DFT results

Formula	Case	Method	Remark	Result
germanium	As–vacancy pair, net spin 1 μB at charge 0 and 0 μB at charge -1	HISS	the spin is unsure; a lower electronic state was found; such values missed their lab check	lattice relaxation energy in charge state 0, starting from the relaxed structure of charge state -1 0.20 eV; electron–phonon coupling strength (Huang–Rhys factor) in charge state 0, from the geometry of charge state -1 16; effective phonon energy ħΩ in charge state 0, along the 0/-1 configuration coordinate 12 meV; lattice relaxation energy in charge state -1, starting from the relaxed structure of charge state 0 0.23 eV; electron–phonon coupling strength (Huang–Rhys factor) in charge state -1, from the geometry of charge state 0 16; effective phonon energy ħΩ in charge state -1, along the 0/-1 configuration coordinate 14 meV
m-phase Hf0.5Zr0.5O2 with P21/c symmetry	clamped to the polar phase's (101) plane at -2% biaxial strain, in its own lowest orientation, one quasi-random Hf16Zr16O64 cell	HSE06 on r²SCAN+rVV10 geometries	not checked against measurements; the monoclinic phase is strongly distorted	energy relative to the polar orthorhombic Pca2_1 film -8.2 meV per formula unit
a-HfSiO4	reaction Si-O + HBr → Si-Br + H-O of one molecule with one Si-O bond, at one 1.6 Å bond picked for a low transition state and for a low product, with the attacked Si bonded to 4 O, and the leaving O to 2 Si at an angle of 130° to the bond	PBE0-D3(BJ) on r²SCAN+rVV10 geometries	barely checked against measurements; a learned potential made the glass; other bonds change too; probably about 0.2 eV too low, to judge by coupled cluster on molecules; the search is unsure in glasses with a metal; the highest of 2 saddles; includes the molecule's move from another atom, where it may react more easily; the attacked bond doesn't fully break; a higher saddle may lie on the way	activation barrier ΔE‡ referenced to the molecule's most stable precursor state at the bond 0.18 eV
gallium(III) nitride	defect pair of Si at the Ga position and a Ga monovacancy, net spin 1 μB at charge +1 and 2 μB at charge 0	HISS	the spin is unsure; may be a broken-symmetry spin state; the carrier's state changes on the way, so the curve is extrapolated; from an extrapolated curve; such barriers missed their lab check, and real ones can be far lower	ΔEb for electron capture, q = +1 (classical, from potential energy curves along the configuration coordinate) 1.31 eV